## TiPdGe in P-6m2
PBEsol+DMFT results
computed Eg: 0.00 eV

## La2PbZrO6 in R3
r2SCANh results
computed Eg: 4.11 eV

## ordered Ta1.25Nb0.75MnIn in I4mm, at 2.5 GPa
PBEsol results
reflectivity R(λ = 589 nm): 60.17 %
refractive index at a wavelength of 589 nm: 4.406
optical extinction coefficient at a wavelength of 589 nm: 3.876
refractive index at a wavelength of 193 nm: 1.247
optical extinction coefficient at a wavelength of 193 nm: 2.861

## Pb2Cd2BeSe5 in Cm
PBEsol results
formation energy per atom: -0.46 eV per atom

## Al3SbSeS2 in Cm
r2SCAN+rVV10 results
mean Sb-site bond distance (CN = 4): 2.800 Å

## Mg2Hg2BeZn3S8 in Pm
PBEsol results
volume: 20.8 Å3/atom

## RuCu4Ni4 in I4/mmm
HSE06 results
volume: 12.0 Å3/atom

## Pd7Cu2 in C2/m
HSE06 results
density of states within about 0.2 eV of the Fermi energy: 0.612 states/eV per atom

## Hf2Ni3Si4 in P-3m1, on the lattice of Ti2Ni3Si4
PBEsol results
computed Eg: 0.00 eV

## FePt2Ni in P4/mmm, +0.75% biaxial strain in the (001) plane
LDA (VWN) results
computed Eg: 0.00 eV

## Pd2Ga3 in P63/mmc
HSE06 results
computed Eg: 0.00 eV

## TaW2Mo5 in I4/mmm
r2SCAN results
density of states within about 0.4 eV of the Fermi energy: 0.456 states/eV per atom